Formula	Space group	Functional	Remark	Formation energy [eV per atom]
PdAgNiSn2	P3m1	r2SCAN	-	-0.2
B2Ir2La	Fddd	SevenNet-l3i5 (machine-learned potential)	-	-0.8
HgKRbTe	F-43m	PET-OMat-S (machine-learned potential)	-	-0.8
BeCd2Te6Zn3	P3m1	r2SCAN	-	-0.5
MnAg3S4	I-42m	MACE-MPA-0 (machine-learned potential)	-	-0.2
ordered Ga0.6Al0.4P0.6Sb0.4	R3m	PBEsol	-	-0.3
AgRhS2	R-3m	HSE06	-	-0.6
ordered Mg0.4Zn0.6S0.6Se0.4	R3m	r²SCAN+rVV10+SOC	-	-1.2
CuIrSi2Zn4	P-6m2	mBEEF	-	-0.1
Nb2Ru3Sc	P4/mmm	OFR2	-	-0.4
F6Na2Pt	Fm-3m	HSE06	-	-2.1
SrSe4	C2/c	OFR2	doubtful: it includes the strain energy of another functional's geometry	-0.8
YCuC2	Amm2	LDA	-	-0.1
CdHfN2	I-42d	AM05	doubtful: it includes the strain energy of another functional's geometry	-0.7
CdHgMgS3	Imm2	LDA	doubtful: it includes the strain energy of another functional's geometry	-0.8
GeInNaO4	I-4	RPA@r²SCAN	-	-1.8
KRbLaYTe2S2	P2/m	PBEsol	-	-1.6
Br3CsPb	Cmcm	LDA	doubtful: it relaxed to a cell whose proportions differ from the given one's by over 8%	-1.6
MnNi2	Fd-3m	HSE06	not the ground state	-0.2
O8Ru3W	Immm	MS-B86bl	doubtful: it includes the strain energy of another functional's geometry	-1.1
ZrV3C4	Pm-3m	HSE06	-	-0.5
Ca2In3Sn	Cm	r2SCAN	-	-0.5
Ba2PtZn	Amm2	r2SCAN	-	-0.6
Lu2O6ScSn3	C2/m	LDA	doubtful: it includes the strain energy of another functional's geometry	-2.8